Computed values

crystal & space group & case & theory & remark & E$_{form}$ [eV] \\
\hline
Co$_{3}$Ti$_{5}$ & P6$_{3}$/mcm & neutral cobalt monovacancy, 32-atom supercell, Ti-rich conditions & DFT-HSE06 & doubtful: it includes the strain energy of another functional's geometry & 1.01 \\
CuF$_{6}$Si & P$\bar{1}$ & neutral interstitial fluorine, 32-atom cell, chemical potentials of the pure elements & DFT-PBEsol & - & 1.27 \\
Al$_{2}$As$_{3}$In$_{6}$P$_{5}$ & P1 & neutral phosphorus monovacancy (site 3 of 5), 32-atom cell, chemical potentials of the pure elements & DFT-PBEsol & - & 2.33 \\
Al$_{2}$Ca$_{2}$Ga & C2/m & neutral aluminum monovacancy (4-fold site), 30-atom cell, chemical potentials of the pure elements & DFT-HSE06 & doubtful: it includes the strain energy of another functional's geometry & 1.32 \\
Bi$_{2}$KO$_{6}$Sb & R3 & neutral potassium monovacancy, 40-atom cell, chemical potentials of the pure elements & DFT-HSE06 & doubtful: it includes the strain energy of another functional's geometry & 3.07 \\
Nb$_{3}$Ni & Pm$\bar{3}$n & neutral nickel monovacancy, 32-atom supercell, Ni-rich conditions & DFT-HSE06 & doubtful: it includes the strain energy of another functional's geometry & 3.42 \\
Ge$_{6}$Se$_{3}$SnTe$_{4}$ & Cm & neutral tellurium monovacancy (site 1 of 4), 42-atom cell, chemical potentials of the pure elements & r2SCAN+SOC & doubtful: it includes the strain energy of another functional's geometry & 2.28 \\
Ruddlesden-Popper Mn$_{2}$O$_{7}$Sr$_{3}$ & - & neutral strontium monovacancy (12-fold site), 48-atom cell, chemical potentials of the pure elements & DFT-PBEsol & not the ground state & 8.33 \\
In2Al2P3As & Cm & neutral Al vacancy (next to 1 As and 3 P), 32-atom cell, from the pure elements & r2SCAN+rVV10 & doubtful: it includes the strain energy of another functional's geometry & 3.85 \\
Hg$_{6}$S$_{2}$Se$_{3}$Te & P$\bar{4}$m2 & neutral mercury monovacancy (site 2 of 3), 24-atom cell, chemical potentials of the pure elements & TM & doubtful: it includes the strain energy of another functional's geometry & 0.51 \\
SnHf2MoS8 & C2/m & neutral S vacancy (next to 2 Hf and 1 Sn), 24-atom cell, from the pure elements & DFT-r2SCAN & - & 2.14 \\
Hf2Zr3N4 & P-3m1 & neutral Zr vacancy (6-fold site), 36-atom cell, from the pure elements & r2SCAN+SOC & doubtful: it includes the strain energy of another functional's geometry & 2.02 \\
CaH$_{6}$IrNa & F$\bar{4}$3m & neutral iridium monovacancy, 72-atom cell, chemical potentials of the pure elements & AM05 & doubtful: it includes the strain energy of another functional's geometry & 8.03 \\
Mo$_{8}$Pt$_{3}$W & P2/m & neutral platinum monovacancy (next to 10 Mo and 2 W), 24-atom cell, chemical potentials of the pure elements & MACE-MPA-0 (machine-learned potential) & - & 4.11 \\
Fe3GaGe2 & P6/mmm & neutral Fe vacancy, 36-atom cell, from the pure elements & MACE-MPA-0 (machine-learned potential) & - & 1.12 \\
KIBr2 & R-3m & neutral K vacancy, 28-atom cell, from the pure elements & DFT (LDA) & doubtful: it includes the strain energy of another functional's geometry & 4.35 \\
LaPt$_{4}$Zn & F$\bar{4}$3m & neutral lanthanum monovacancy, 24-atom cell, chemical potentials of the pure elements & DFT-HSE06 & doubtful: it includes the strain energy of another functional's geometry & 4.59 \\
AgCu$_{4}$Ni$_{3}$ & Pmm2 & neutral nickel-on-silver antisite, 32-atom cell, chemical potentials of the pure elements & DFT-r2SCAN & - & -0.37 \\
Al$_{5}$N$_{6}$Sc & P31m & neutral oxygen interstitial, 36-atom cell, chemical potentials of the pure elements & DFT-r2SCAN & - & 0.88 \\
La$_{5}$Pb$_{3}$Se & P6$_{3}$/mcm & neutral interstitial selenium, 36-atom cell, chemical potentials of the pure elements & PET-OMAD-S (machine-learned potential) & - & -1.93 \\
BiO$_{6}$Ru$_{3}$ & R3 & neutral oxygen monovacancy (4-fold site), 30-atom cell, chemical potentials of the pure elements & DFT-PBEsol & - & 2.26 \\
AgZr$_{4}$ & I4/mmm & neutral interstitial zirconium, 25-atom supercell, Zr-rich conditions & DFT-HSE06 & doubtful: it includes the strain energy of another functional's geometry & 4.04 \\
LaFeAl11 & P-1 & neutral La-on-Al antisite (next to 8 Al and 1 Fe), 26-atom cell, from the pure elements & PET-MAD-S 1.6 (machine-learned potential) & - & 1.65 \\
Ge$_{2}$Si$_{7}$Sn$_{5}$ & Cm & neutral germanium monovacancy (next to 1 Si and 3 Sn), 42-atom cell, chemical potentials of the pure elements & DFT-r2SCAN & doubtful & 1.65 \\